| Formula | System | Theory | Remark | XPS chemical shift of In 3d5/2 from the substrate component [eV] |
|---|---|---|---|---|
| bare InAs(110) | surface In atom (bonded to 3 As, and to N of the adsorbate; level with the adsorbate-free surface's top heavy atom) beside the adsorbed product of the step SiH3(NiPr2) → SiH3* + NiPr2*, coverage 0.64 per nm² | PBEsol ΔSCF on r²SCAN+rVV10 geometries | its lab check passed, but had no case like this; the product may have lower forms | -0.21 |